Computed values

## amorphous HfO2 surface at a coverage of 6.7 OH per nm², surface Hf atom (bonded to 6 O, and to O of the adsorbate; 3.0 Å below the adsorbate-free surface's top heavy atom) beside the adsorbed product of the step O-Hf(C5H5)(NMe2)2* + H2O → O-Hf(C5H5)(NMe2)(OH)* + HNMe2 (earlier: HfCp(NMe2)3 binds at O-H and loses NMe2 as HNMe2), coverage 0.84 per nm²
r²SCAN ΔSCF on r²SCAN+rVV10 geometries results
remark: its lab check passed, but had no case like this; one small patch, and a learned potential made the glass; the product may have lower forms; less sure for a transition metal in a compound
core-level Hf 4f7/2 binding-energy shift (relative to the substrate's own line): 0.49 eV
initial-state part of the Hf 4f7/2 shift (relative to the substrate's own line): 0.43 eV
final-state (screening) part of the Hf 4f7/2 shift (relative to the substrate's own line): 0.06 eV

## free-standing (-111) slab of monoclinic (P21/c) ZrO2 with 6 cation layers, bare, doped with 1 Y for Zr and 1 interstitial H per 44 Å² cell, dopants in the middle layers
r²SCAN+rVV10 results
remark: not checked against measurements
solution energy (taking up bixbyite Y2O3 and H2O and giving off monoclinic ZrO2): -0.023 eV per Y
magnitude of the change on doping in the vacuum-level step: 0.14 eV

## amorphous Ga-Zn mixed oxide with a molar Ga-to-Zn ratio of 5:1, O atom (bonded to 3 Ga; to 4 Ga without the defect; 3.52 Å from the defect) at interstitial H (charge +1; as a hydroxyl; nearest metals Ga at 2.3 Å, Ga at 2.4 Å, Ga at 2.6 Å, Zn at 2.6 Å and Ga at 3.1 Å)
HSE06 on r²SCAN geometries results
remark: such values missed their lab check; a learned potential made the glass; the sign means little, as η is near 1
quadrupole coupling C_Q of ¹⁷O: 4.36 MHz

## freestanding (100)-oriented ZrO2 thin film 6 cation layers thick, cut from the ferroelectric orthorhombic Pca2_1 phase, polar axis c, 1×2 cell, bare, doped with 1 Zn for Zr and 1 O vacancy per 51 Å² cell, dopants in the middle layers
LDA on r²SCAN+rVV10 geometries results
remark: not checked against measurements; the doped film is only metastable; includes a rearrangement of a face
solution energy (taking up wurtzite ZnO and giving off monoclinic ZrO2): 1.659 eV per Zn
magnitude of the change on doping in the vacuum-level step: 0.15 eV

## OH-terminated amorphous InGaZnO4 (6.9 OH/nm²), reaction O-HfCl3* + H2O → O-HfCl2(OH)* + HCl (co-reactant's ligand exchange; following O-H* + HfCl4 → O-HfCl3* + HCl; the grafted Hf is bonded to one O and one OH of the surface), 1.16 nm² cell
rev-vdW-DF2//r²SCAN+rVV10 results
remark: not checked against measurements; one patch of a glass that a learned potential made; other bonds change too; the reference surface relaxed to a lower form
adsorption energy before reaction (negative if bound): -1.10 eV
reaction energy (from the separated reactants to the separated products): 0.31 eV
reaction energy (from the separated reactants to the adsorbed products, before desorption): -0.27 eV
desorption energy of the gaseous product: 0.58 eV

## [TeO(C6H5O7)(OH)3]²⁻(aq), octahedral, singlet, ligand bound by 1 alcohol O and 1 carboxyl O, protonated at carboxyl O; ligand, in any protonation state: citrate
ωB97M-V/SMD//B3LYP-D4 with no outer waters results
Wiberg bond order from Te to the ligand's alcohol O: 0.52
Wiberg bond order from Te to the ligand's carboxyl O: 0.39
Wiberg bond order from Te to oxo: 0.86
lowest Wiberg bond order from Te to hydroxide: 0.61
highest Wiberg bond order from Te to hydroxide: 0.62

## amorphous oxide with a metal composition of In:Ga:Zn = 3:1:2, Zn atom (neighbours O at 1.95, 1.97 and 2.00 Å; H at 1.64 Å; nearest metal Zn at 3.12 Å; 1.64 Å from the defect) at two interstitial H from a split H2 (charge 0; as one H on metal and a hydroxyl; the metals nearest to either H are Zn at 1.6 Å, Zn at 1.9 Å, Ga at 2.3 Å, Zn at 2.5 Å and In at 2.7 Å)
LAK on r²SCAN geometries results
remark: such values missed their lab check; a learned potential made the glass; includes a lasting rearrangement of the glass; the sign means little, as η is near 1
quadrupole coupling C_Q of ⁶⁷Zn: 19.1 MHz
field-gradient asymmetry η: 0.84

## amorphous In-Zn mixed oxide with a molar In-to-Zn ratio of 1:2, In atom (with a share of the trapped electrons; neighbours O at 2.10, 2.14 and 2.15 Å; nearest metal Zn at 2.64 Å; 2.72 Å from the defect) at interstitial H (charge -1; as a hydroxyl; nearest metals Zn at 2.2 Å, Zn at 2.4 Å, Zn at 2.5 Å, In at 2.7 Å and In at 2.7 Å)
LAK ΔSCF on r²SCAN geometries results
remark: not checked against measurements; a learned potential made the glass; metals trap two of the electrons, and in HSE06 such forms are almost never as stable as charge +1; includes a lasting rearrangement of the glass; without the cell's charged background, about 0.2 eV higher per unit of positive charge
core-level In 3d binding-energy shift (relative to its element's mean in the defect-free film): -0.02 eV